First-principles data

crystal, space group, functional, hydrostatic piezoelectric coefficient [pC/N], least principal strain coefficient in a field along the polar axis [pC/N], largest piezoelectric shear coefficient [pC/N], largest coupling of a shear thickness vibration [%]
Ga3SiCN3, Pmn21, r2SCAN, 0.27, -1.1, 2.7, 1.3